Task: estimate the HISS result for the (11-20) surface of Hg2Zn3Se2Te3 (R3m) (4.3 Å film).
Answer: calculated minimum direct energy gap 2.789 eV

Task: estimate the HSE12s result for WCoGe (P-62m).
Answer: D(E) averaged from about 0.2 eV below to about 0.2 eV above EF 0.483 states/eV per atom, degree of spin polarisation around EF -15.81 % and maximum site-projected spin moment 1.846 μB

Task: estimate the HSE result for Ge6 S1 Te5 (#6).
Answer: calculated maximum gap around the Fermi energy 0.481 eV and calculated energy separation between the highest filled and lowest empty states 0.481 eV

Q: What does r²SCAN give for V(N)× (site 1 of 4) in N3 Nb2 Ta1 (#164) (48-atom cell)?
A: The D(E) averaged from about 0.4 eV below to about 0.4 eV above EF is 0.247 states/eV per atom.